Compound	Symmetry	Case	Theory	Remark	Result
orthorhombic CuSi<sub>2</sub>P<sub>3</sub>	Imm2, no. 44	(100) plane strained biaxially by -2%	PBEsol	-	energy relative to the unstrained cell 9.509 meV/atom; mean in-plane stress, positive in tension -4.279 GPa
tetragonal La-Ga compound La<sub>3</sub>Ga<sub>2</sub>	I4/mmm, no. 139	(001) plane strained biaxially by +3%	AM05	doubtful	energy relative to the unstrained cell 7.094 meV/atom
β-BeO	-	(110) in-plane biaxial strain of +2%, no out-of-plane cell relaxation	PET-OMat-S (machine-learned potential)	-	energy relative to the unstrained cell 8.944 meV/atom; mean in-plane stress, positive in tension 9.388 GPa
scheelite ScVO<sub>4</sub>	-	(110) plane strained biaxially by -1%	PBEsol	-	energy relative to the unstrained cell 0.792 meV/atom; mean in-plane stress, positive in tension -1.211 GPa
tetragonal Ta-Al compound Ta<sub>8</sub>Al	I4/mmm, no. 139	(001) in-plane biaxial strain of +1%, no out-of-plane cell relaxation	EAM (force field)	-	energy relative to the unstrained cell 4.047 meV/atom; mean in-plane stress, positive in tension 3.522 GPa
hexagonal KLuO<sub>2</sub> (potassium lutetium oxide)	P6<sub>3</sub>/mmc, no. 194	shear strain of +6.75% between the [1-100] and [11-20] directions	PBEsol	-	energy relative to the unstrained cell 16.55 meV/atom; shear stress 5.234 GPa
tetragonal GaAl<sub>2</sub>P<sub>2</sub>As	I-4m2, no. 119	uniaxial [110] strain of +4.5%	PBEsol	-	energy relative to the unstrained cell 11.41 meV/atom; uniaxial stress, positive in tension 4.061 GPa
Li2O	P42/mnm	-2.4% biaxial strain in the (110) plane	PET-OMat-S (machine-learned potential)	-	energy relative to the unstrained cell 7.205 meV/atom; mean in-plane stress, positive in tension -5.252 GPa
triclinic ZnAl<sub>2</sub>SeTe<sub>3</sub>	P1, no. 1	uniaxial [001] strain of -1.5%	r2SCAN+SOC	-	energy relative to the unstrained cell 1.220 meV/atom; uniaxial stress, positive in tension -0.883 GPa
Ca2N2S	C2/c	+1.6% uniaxial strain along [010], other dimensions held	SevenNet-l3i5 (machine-learned potential)	-	energy relative to the unstrained cell 1.103 meV/atom; uniaxial stress, positive in tension 1.234 GPa
TaNbAs4	Cm	-3% uniaxial strain along [001]	GAM	-	energy relative to the unstrained cell 12.16 meV/atom; uniaxial stress, positive in tension -6.983 GPa
monoclinic CsK<sub>2</sub>TlCl<sub>4</sub> (cesium potassium thallium chloride)	P2/m, no. 10	(001) plane strained biaxially by +0.8%	OFR2	-	energy relative to the unstrained cell 0.278 meV/atom; mean in-plane stress, positive in tension 0.167 GPa
rhombohedral BaTiO<sub>3</sub>	-	(11-20) plane strained biaxially by -0.8%	LDA	-	energy relative to the unstrained cell 1.711 meV/atom; mean in-plane stress, positive in tension -2.571 GPa
anatase TiO<sub>2</sub>	I4<sub>1</sub>/amd, no. 141	+1.5% strain along [110], no Poisson relaxation	r2SCAN	-	energy relative to the unstrained cell 2.273 meV/atom; uniaxial stress, positive in tension 4.695 GPa
c-BN	-	uniaxial [001] strain of +1%	LDA	-	energy relative to the unstrained cell 1.352 meV/atom; uniaxial stress, positive in tension 7.556 GPa
rhombohedral CdZnS<sub>2</sub> (cadmium zinc sulfide)	R3m, no. 160	uniaxial [0001] strain of -0.8%	Stillinger-Weber (force field)	-	energy relative to the unstrained cell 0.500 meV/atom; uniaxial stress, positive in tension -0.912 GPa
scheelite-type CaMoO4	I41/a	+3% biaxial strain in the (110) plane, other dimensions held	r2SCAN	-	energy relative to the unstrained cell 12.71 meV/atom; mean in-plane stress, positive in tension 4.806 GPa
rhombohedral InTe (indium telluride)	R3m, no. 160	(0001) in-plane biaxial strain of -4.5%, no out-of-plane cell relaxation	PET-MAD-S 1.6+D3(BJ) (machine-learned potential)	-	energy relative to the unstrained cell 37.41 meV/atom; mean in-plane stress, positive in tension -4.181 GPa
triclinic MgBiSbF<sub>12</sub>	P1, no. 1	(001) plane strained biaxially by +1.5%	r2SCAN+D3(BJ)	-	energy relative to the unstrained cell 1.081 meV/atom; mean in-plane stress, positive in tension 0.854 GPa
rhombohedral SrCaBr<sub>2</sub> (strontium calcium bromide)	R-3m, no. 166	uniaxial [1-100] strain of -1.5%	PET-OMat-S (machine-learned potential)	-	energy relative to the unstrained cell 0.535 meV/atom; uniaxial stress, positive in tension -0.261 GPa
tetragonal In<sub>2</sub>BP<sub>3</sub>	I-4m2, no. 119	(001) plane strained biaxially by -3.6%	PET-OMAD-S (machine-learned potential)	-	energy relative to the unstrained cell 22.15 meV/atom; mean in-plane stress, positive in tension -5.184 GPa
Pb4SnS4Se	R-3m	+2% biaxial strain in the (0001) plane	r2SCAN	-	energy relative to the unstrained cell 5.305 meV/atom; mean in-plane stress, positive in tension 1.563 GPa
orthorhombic ZnSiN<sub>2</sub>	-	(001) plane strained biaxially by -0.5%	MACE-MPA-0 (machine-learned potential)	-	energy relative to the unstrained cell 0.736 meV/atom; mean in-plane stress, positive in tension -2.236 GPa
orthorhombic AlB<sub>2</sub>PAs<sub>2</sub>	Imm2, no. 44	+2% strain along [010], no Poisson relaxation	PET-OMat-S (machine-learned potential)	-	energy relative to the unstrained cell 4.468 meV/atom; uniaxial stress, positive in tension 4.423 GPa
cubic Nb-Ru-Al compound NbRu<sub>2</sub>Al	Fm-3m, no. 225	uniaxial [111] strain of +0.5%	SevenNet-0 (machine-learned potential)	-	energy relative to the unstrained cell 0.119 meV/atom; uniaxial stress, positive in tension 0.496 GPa
orthorhombic Ga<sub>2</sub>InAsSb<sub>2</sub>	Imm2, no. 44	+4.5% strain along [001], no Poisson relaxation	PBEsol	-	energy relative to the unstrained cell 13.87 meV/atom; uniaxial stress, positive in tension 3.392 GPa
orthorhombic Li<sub>2</sub>SnO<sub>3</sub> (lithium tin oxide)	Cmmm, no. 65	uniaxial [100] strain of -1.2%	r2SCAN	-	energy relative to the unstrained cell 1.252 meV/atom; uniaxial stress, positive in tension -3.289 GPa
monoclinic Pb<sub>5</sub>Se<sub>4</sub>Te	C2/m, no. 12	uniaxial [001] strain of +0.75%	r2SCAN	-	energy relative to the unstrained cell 0.246 meV/atom; uniaxial stress, positive in tension 0.347 GPa
orthorhombic AlBNP	Pmm2, no. 25	uniaxial [001] strain of -1.2%	PET-MAD-S 1.6 (machine-learned potential)	doubtful: it relaxed to a cell whose proportions differ from the given one's by over 8%	energy relative to the unstrained cell 0.937 meV/atom; uniaxial stress, positive in tension -2.314 GPa
tetragonal Sr<sub>3</sub>Sc<sub>2</sub>O<sub>5</sub>S	P4/mmm, no. 123	(001) plane strained biaxially by +1.5%	PBEsol	-	energy relative to the unstrained cell 5.149 meV/atom; mean in-plane stress, positive in tension 3.415 GPa
2H-SiC	P63mc	+2.4% uniaxial strain along [1-100]	SCAN+rVV10	-	energy relative to the unstrained cell 9.192 meV/atom; uniaxial stress, positive in tension 11.91 GPa
tetragonal BaS<sub>3</sub> (barium sulfide)	P-42<sub>1</sub>m, no. 113	(001) plane strained biaxially by +1.5%	MACE-MPA-0+D3(BJ) (machine-learned potential)	-	energy relative to the unstrained cell 2.735 meV/atom; mean in-plane stress, positive in tension 1.143 GPa